According to DFT-r2SCAN, a sheet of VSnS4 (P2/m) (1 layer) has a vacuum work function of 6.29 eV. According to DFT-r2SCAN, the (110) surface of MnCoAl2 (P4/mmm) (7.9 Å film) (remark: doubtful) has a vacuum work function of 4.70 eV. At the DFT-PBE level, a (111) slab of bcc elemental iron (Im-3m, #229) (5.7 Å film) shows a vacuum work function of 3.95 eV. In experiments on it, the work function is 4.81 eV (bcc, single crystal, (111) face, photoemission). According to PBE+D3(BJ), a sheet of In₃Te₄ (R-3m, #166) (1 layer) has a vacuum work function of 4.92 eV. At the DFT-PBEsol level, the (100) surface of RuAuGe2 (Pmn21) (5.5 Å film) shows a vacuum work function of 4.69 eV. According to DFT-PBE, a (100) slab of ZnBeCaGe₂ (P4/nmm, #129) (6.1 Å film) has a vacuum work function of 4.18 eV. At the DFT-PBE level, a (0001) film of NbC (about 9 Å thick, with Al for the outermost Nb) shows a vacuum work function of 4.96 eV. According to RPBE, a (010) slab of FeCo (Cmmm, #65) (8.0 Å film) has a vacuum work function of 4.53 eV.